{"formula": "RbCaBrI2", "sg": "P21/m", "case": "(010) surface, 4.6 Å film", "xc": "DFT (r2SCAN)", "IP [eV]": 6.56}
{"formula": "PdSnSe4", "case": "neutral Se-on-Sn antisite defect in a sheet, 36 atoms/cell", "xc": "hybrid DFT (HSE06)", "IP [eV]": 6.16}
{"formula": "Zn2WO4(001) surface", "sg": "No. 15", "case": "film thickness 8.7 Å", "xc": "WC", "remark": "doubtful: the cells may differ in a second way, such as a distortion that only some of them made, so their differences needn't come from the stated change", "IP [eV]": 4.89}
{"formula": "MgPbSnSe3(11-20) surface", "sg": "No. 156", "case": "film thickness 8.3 Å", "xc": "DFT (r2SCAN)", "IP [eV]": 4.96}
{"formula": "Ag2InGaSe2Te2(100) surface", "sg": "No. 5", "case": "film thickness 12.5 Å", "xc": "r2SCAN+D4", "IP [eV]": 5.53}
{"formula": "ScAgP2Se6", "case": "S atom occupying a Se lattice site in a sheet, on 1 of 18 sublattice sites", "xc": "DFT (PBEsol)", "IP [eV]": 5.62}
{"formula": "Mg2Al2S2Se3", "case": "neutral Se monovacancy (6-fold site) in a sheet, 36 atoms/cell", "xc": "HISS", "IP [eV]": 3.22}
{"formula": "CoPTe(001) surface", "sg": "No. 198", "case": "film thickness 11.5 Å", "xc": "WC", "IP [eV]": 4.78}
{"formula": "Ge2Si2C", "sg": "Cm", "case": "(010) surface, 7.2 Å film", "xc": "DFT (PBEsol)", "IP [eV]": 4.88}
{"formula": "ordered K1.5Na1.5Bi(11-20) surface", "sg": "No. 156", "case": "film thickness 5.6 Å", "xc": "DFT (r2SCAN)", "IP [eV]": 2.57}
{"formula": "TiMo2S3Se3", "sg": "No. 8", "case": "atomically thin sheet, 1-layer", "xc": "rVV10", "remark": "doubtful", "IP [eV]": 5.94}
{"formula": "Sb6Se4Te5", "sg": "No. 12", "case": "atomically thin sheet, 1-layer", "xc": "HISS", "IP [eV]": 5.34}
{"formula": "InSb3STe5", "sg": "No. 8", "case": "atomically thin sheet, 1-layer", "xc": "HSE06+D3", "remark": "doubtful", "IP [eV]": 5.30}
{"formula": "Ga2AlPAs2", "sg": "Imm2", "case": "(010) surface, 7.9 Å film", "xc": "DFT (r2SCAN)", "IP [eV]": 5.45}
{"formula": "HfVO4", "sg": "P21/c", "case": "(001) surface, 9.7 Å film", "xc": "hybrid DFT (HSE06)", "IP [eV]": 6.89}
{"formula": "PdCo2Ta4Se12", "case": "neutral Se monovacancy (site 6 of 6) in a sheet, 38 atoms/cell", "xc": "TM", "IP [eV]": 5.19}